First-principles data

amorphous SiO2 with a surface OH density of 4.1 nm⁻², O atom (in C3H9OSi; bonded to C and Si; accepting an H bond from O) of the adsorbed product of the step O-H* + SiMe3(OMe) → O-SiMe2(OMe)* + CH4, coverage 0.69 per nm²
functional: r2SCAN ΔSCF on r2SCAN+rVV10 geometries
remark: its lab check passed, but had no case like this; one small patch, and a learned potential made the glass; the surface is metastable, as it has a lower form; the product may have lower forms
EB(O 1s) (adsorbate-free surface E_vac = 0, calibrated to one experimental line): 538.26 eV
XPS chemical shift of O 1s from the substrate component: 0.06 eV
O 1s core-level shift excluding final-state screening, relative to the same line of the substrate: 0.01 eV
final-state term of ΔEB(O 1s) relative to the substrate peak: 0.05 eV

bare monoclinic HfO2(001), O atom (bonded to H and C, and to Hf of the surface; donating an H bond to O) of intact adsorbed acetylacetone (enol), coverage 0.95 per nm²
functional: HSE06 ΔSCF on r2SCAN+rVV10 geometries
remark: its lab check passed, but had no case like this; the surface is metastable, as it has a lower form; at best metastable, as a reacted form is lower; a bond of the surface opens
EB(O 1s) (adsorbate-free surface E_vac = 0, calibrated to one experimental line): 538.48 eV
XPS chemical shift of O 1s from the substrate component: 2.44 eV

bare, unpassivated (0001) surface of the α polymorph of Al2O3, surface O atom (bonded to 3 Al, and to Zn of the adsorbate; 0.2 Å below the adsorbate-free surface's top heavy atom; one of 3 alike) beside reacted ZnEt2 (split into C2H5Zn (on O) and C2H5 (on Al)), coverage 0.73 per nm²
functional: r2SCAN ΔSCF on r2SCAN+rVV10 geometries
remark: its lab check passed, but had no case like this; other products may be lower
EB(O 1s) (adsorbate-free surface E_vac = 0, calibrated to one experimental line): 535.70 eV
XPS chemical shift of O 1s from the substrate component: 0.36 eV
O 1s core-level shift excluding final-state screening, relative to the same line of the substrate: 0.17 eV
final-state term of ΔEB(O 1s) relative to the substrate peak: 0.19 eV